Computed values

Within HSE06 ΔSCF on r2SCAN+rVV10 geometries, a C atom (in a molecule with no bond to the surface; bonded to 2 H, C and Si) of intact adsorbed Si(nPr)(OMe)3 on a-SiO2 with CH3 bonded to surface Si at 4.1 groups/nm² (coverage 0.69 per nm²) (remark: not checked against measurements; one small patch, and a learned potential made the glass) is found to have a core-level C 1s binding-energy shift (relative to C bonded to 2 H, C and Si in gaseous Si(nPr)(OMe)3) of -0.74 eV.